DFT results

| formula | system | theory | remark | NQCC C_Q for ¹⁷O [MHz] | quadrupolar asymmetry |
|---|---|---|---|---|---|
| amorphous InGaZnO4 of low density (4.75 g/cm³) | O atom (bonded to 2 In and 1 Ga at 1.84 to 2.12 Å), defect-free, quenched sample 5 | r²SCAN | such values missed their lab check; a learned potential made the glass | 5.12 | 0.69 |